Calculated properties

Formula  Space group  Case  Theory  Remark  Result  observed
rhombohedral ZnReO3  R-3, #148  -  evGW@r²SCAN  -  calculated lowest direct band-gap energy E_dir 1.438 eV  -
orthorhombic SrAlSi  Cmcm, #63  at the lattice parameters of CaAlSi  PBEsol  -  electron-phonon coupling strength λ 0.459; electronic mean free path at T = 300 K 5.598 nm  -
hexagonal Mg2LaHgP3  P63/mmc, #194  -  WC  doubtful: it includes the strain energy of another functional's geometry  E_form -0.7 eV atom⁻¹  -
orthorhombic disilver trioxide (Ag2O3)  Fdd2, #43  -1.5% strain applied along the [001] axis  HSE06  -  calculated lowest direct band-gap energy E_dir 2.094 eV; E_strained − E_unstrained 0.365 meV per atom; axial stress under uniaxial loading (tensile positive) -0.600 GPa  -
tetragonal CuNiGaAl  P4mm, #99  -  LDA  -  volume 12 Å³ per atom  -
orthorhombic gold(II) fluoride (AuF2)  Cmce, #64  -  r²SCAN+D3(BJ)  -  unit-cell parameter a 5.952 Å; cell parameter along the b axis 5.887 Å; unit-cell parameter c 5.207 Å; calculated density 8.554 g cm⁻³; avg. NN distance rNN 2.087 Å; avg. distance from Au to its 4 NNs 2.087 Å  -
monoclinic ordered Ga0.25Al0.75N  C2/m, #12  biaxially strained by -0.5% in the (001) plane  r2SCAN  -  E_strained − E_unstrained 0.837 meV per atom; avg. in-plane stress (+ = tension) -2.918 GPa  -
TiSi4C5  I-4  -  HSE06  -  calculated electronic band gap 2.7 eV  -
rhombohedral In5B2Sb3As4  R3m, #160  -  r2SCAN  -  DOS near EF (about ±0.4 eV) 0.083 states/eV per atom  -
rhombohedral Ag4CdN2  R-3m, #166  -  LDA  -  volume 16 Å³ per atom  -
tetragonal ordered AlP0.25As0.25Sb0.5  I-42m, #121  -  PBEsol  -  E_form -0.3 eV atom⁻¹  -
tetragonal Ta2MoIr  P4/mmm, #123  at the lattice parameters of Ta2MoCo  PET-OMat-S (machine-learned potential)  -  wavenumber of the lowest-lying optical phonon at the Brillouin zone centre (negative if imaginary) 109.5 cm-1  -
tetragonal ordered Hf0.5Zr0.5GeAs  P4mm, #99  -  MACE-MPA-0 (machine-learned potential)  -  wavenumber of the lowest-lying optical phonon at the Brillouin zone centre (negative if imaginary) 80.63 cm-1  -
orthorhombic ordered Mg0.75Cd0.25Se  Cmmm, #65  at the lattice parameters of Mg3ZnSe4  TPSSh  -  calculated lowest direct band-gap energy E_dir 1.766 eV  -
stannite Cu2HgSnSe4  I-42m  -  PET-OMat-S (machine-learned potential)  -  E_form -0.3 eV atom⁻¹  -
tetragonal ordered MgS0.25Se0.5Te0.25  P-4m2, #115  -  r2SCAN  -  ΘD (elastic) 257.9 K  -
Sr2LaRuO6  P-1  -  MS-B86bl  not the ground state  volume 15 Å³ per atom  -
BaLa2TiO6  C2/m  -  HSE06  -  calculated lowest direct band-gap energy E_dir 4.644 eV  -
monoclinic AlGa2P2Sb  Cm, #8  biaxially strained by -1% in the (100) plane  HSE06  -  calculated lowest direct band-gap energy E_dir 1.380 eV  -
orthorhombic gallium(II) selenide (GaSe)  Pnnm, #58  -  DD-RSH-CAM  -  calculated lowest direct band-gap energy E_dir 2.575 eV  GaSe (phase not stated): smallest direct gap 2.13 eV (single crystal, 10 K, direct, at zone centre, n=1 exciton energy plus binding energy, excitonic reflection spectrum)
tetragonal TiRh2Ga  P4/mmm, #123  -  HSE06  -  calculated electronic band gap 0.0 eV  -
trigonal Zn6S5Se  P31m, #157  -  PBEsol+D3  doubtful: it includes the strain energy of another functional's geometry  E_form -0.8 eV atom⁻¹  -
monoclinic ordered Zn0.5Cd0.5S0.5Se0.5  Cm, #8  +1% biaxial (001) strain at constant perpendicular cell length  r2SCAN  -  E_strained − E_unstrained 2.021 meV per atom; avg. in-plane stress (+ = tension) 1.316 GPa  -
trigonal RbNiBiF6  P3, #143  -  r2SCAN  -  volume 17 Å³ per atom  -